Simulation summary

1. tetragonal GeMoO4 (I41md): r2SCAN+U (remark: not an altermagnet) current spin polarization P (maximized over direction) 0.00 %, maximal altermagnetic spin-splitting energy 0.00 eV, average altermagnetic spin splitting 0.000 eV
2. orthorhombic ordered Sn0.5Si0.5O2 (Pbcn): r2SCAN+rVV10 formation enthalpy -2.47 eV/atom
3. rhombohedral LiMnCrS3 (R3c): HSE calculated bandgap 1.04 eV
4. Cs4Mn3(AsF6)F9 (P4/nmm): r2SCAN+U total magnetic moment per atom 0.00 μB/atom
5. orthorhombic MoCrC (Pna21): r²SCAN total magnetic moment per atom 0.00 μB/atom
6. Al6TaV3O16 (P-1): HSE calculated min. direct gap 2.85 eV, density ρ 5.14 g/cm3, ΔE vs. competing phases 45 meV per atom
7. Mg2Ge3O8 (C2/m): r²SCAN formation enthalpy -2.19 eV/atom
8. rhombohedral NaCa2CuS3 (R3m): r²SCAN incompressibility 47 GPa